Crystal & Space group & lab value & Functional & Formation energy per atom [eV per atom] \\
\hline
Pt2CuSi & P4/mmm & - & r²SCAN & -0.4 \\
Th₂GeWN₆ & R3 & - & r²SCAN & -1.1 \\
AcCl & P6₃/mmc & - & r2SCAN+rVV10 & -1.8 \\
PtNa₂Br₄ & I4/m & - & rev-vdW-DF2 & -1.0 \\
InGaTe2 & R3m & - & HSE06+D3 & -0.4 \\
Tl₅InP₂O₈ & P1 & - & r2SCAN+rVV10 & -1.7 \\
LuFeSn & F-43m & - & r²SCAN & -0.1 \\
PbSO₄ & I4₁/a & PbSO4 (BaSO4 type, Pnma): formation enthalpy -918.4 kJ/mol (298 K) & r²SCAN & -1.6 \\
Th₂ScTe₄ & C2/m & - & r2SCAN+rVV10 & -1.3 \\
HBO₂ & P2₁2₁2₁ & HBO2 (phase not stated): formation enthalpy -794.25 kJ/mol (298.15 K) & GGA-PBEsol & -2.0 \\
Al₁₅Cu₈Li₆ & P3̄m1 & - & r²SCAN & -0.2 \\
SnK₂Se₃ & Cmc2₁ & - & r2SCAN+rVV10 & -1.0 \\
LaBaLiCl₆ & P3 & - & r2SCAN+rVV10 & -2.7 \\
SnGaMg & F4̄3m & - & GGA-PBEsol & 0.0 \\
RaBa3Nb4O14 & P21 & - & r²SCAN & -3.2 \\
RuCa₃LiO₆ & R3̄c & - & r²SCAN & -2.5 \\
ScCa₂RbO₄ & Cmmm & - & r2SCAN+rVV10 & -3.1 \\
Y₂AsO₄N₃ & P1̄ & - & r2SCAN+rVV10 & -2.0 \\
ZnLiP & P4/nmm & - & r²SCAN & -0.6 \\
UO₆S & P4₁22 & UO6S (phase not stated): formation enthalpy -1888 kJ/mol, or -2.446 eV/atom (298 K) & r²SCAN & -2.3 \\
Au₂ThGe₂ & I4/mmm & - & r²SCAN & -0.5 \\
NaLuTi2O6 & Pmn21 & - & r²SCAN & -3.3 \\
YBS3 & R32 & - & r2SCAN+rVV10 & -1.3 \\
Y2SI & R-3m & - & r²SCAN & -1.5 \\
AlPtCaNa & R3m & - & r²SCAN & -0.6 \\
KCa2ScO4 & Cmmm & - & r2SCAN+rVV10 & -3.2 \\
Ba₃Ge₂SiO₉ & C2/c & - & r2SCAN+rVV10 & -2.8 \\
NiHf₂H₂ & I4/mmm & - & r²SCAN & -0.5 \\
CsIr2As2 & I4/mmm & - & r2SCAN+rVV10 & -0.6 \\
BaGe₂Br₆ & P4/mmm & - & r2SCAN+rVV10 & -1.1 \\
PtSrH₃ & Pm3̄m & - & GGA-PBEsol & -0.6 \\
Al₂PdNi₂ & I4/mmm & - & r²SCAN & -0.6 \\